Calculated properties

PBEsol ΔSCF on r2SCAN+rVV10 geometries gives a surface Ir atom (bonded to 9 Ir, and to Cl of the adsorbate; 1.2 Å below the adsorbate-free surface's top heavy atom; one of 2 alike) beside intact adsorbed MoO2Cl2 on Ir(111) slab with a p(2×2) array of O adatoms in threefold fcc positions (¼ monolayer) (coverage 0.98 per nm²) (remark: its lab check passed, but had no case like this; a bond of the surface opens) an Ir 4f7/2 BE (vs. E_F, one-point calibration to experiment) of 60.48 eV and an Ir 4f7/2 chemical shift referenced to the substrate's own Ir 4f7/2 line of -0.33 eV.